Task: estimate the r2SCAN result for Hf6Ga2Ge in P4/mmm.
Answer: density 10.93 g/cm³, mean distance to the nearest neighbour 2.719 Å, lattice constant a 4.840 Å, lattice constant c 8.326 Å and mean distance from the Ge site to its 6 nearest neighbours 2.453 Å

Q: What does r2SCAN give for NbTaCu2Al4 in C2?
A: The density is 7.031 g/cm³, the mean distance to the nearest neighbour is 2.640 Å, the lattice constant a is 5.295 Å, the lattice constant b is 15.89 Å, the lattice constant c is 8.569 Å and the β of the conventional cell is 90.00 °.

Q: What does r²SCAN+rVV10 give for C6H8Br2N2Ni in P2/c?
A: The density is 2.418 g/cm³, the mean distance to the nearest neighbour is 1.271 Å, the lattice constant a is 7.111 Å, the lattice constant b is 10.44 Å, the lattice constant c is 6.873 Å and the β of the conventional cell is 118.4 °.

Q: What does r2SCAN give for CoAgSn2 in P-3m1?
A: The density is 8.550 g/cm³, the mean distance to the nearest neighbour is 2.618 Å, the lattice constant a is 4.094 Å, the lattice constant c is 5.409 Å and the mean distance from the Ag site to its 8 nearest neighbours is 2.838 Å.

Task: estimate the HSE06 result for Cs2LiBiI6 in Fm-3m.
Answer: density 4.640 g/cm³, mean distance to the nearest neighbour 3.261 Å, lattice constant a 12.12 Å and mean distance from the Bi site to its 6 nearest neighbours 3.061 Å

Task: estimate the PBEsol result for AuBi in P4/mmm.
Answer: density 14.64 g/cm³, mean distance to the nearest neighbour 3.113 Å, lattice constant a 3.452 Å, lattice constant c 3.865 Å and mean distance from the Bi site to its 12 nearest neighbours 3.226 Å

Task: estimate the PBEsol result for Ba2CoPO6 in Fm-3m (AFM, alternating (001) planes).
Answer: density 6.437 g/cm³ and mean distance to the nearest neighbour 1.939 Å

Task: estimate the PBEsol result for Ag2ZnSnS4 (AZTS) in C2.
Answer: density 4.921 g/cm³ and mean distance to the nearest neighbour 2.383 Å
When Ag2ZnSnS4 (pirquitasite, I-4) is measured, the density is 4.822 g/cm³ (X-ray density, natural mineral).